At the mBEEF level, orthorhombic Ga2IrV3Zr2 in Imm2 (remark: doubtful: it includes the strain energy of another functional's geometry) shows a mixing enthalpy with respect to I4/mmm Zr5IrGa2 and I4/mmm V5IrGa2 of 94.53 meV atom⁻¹.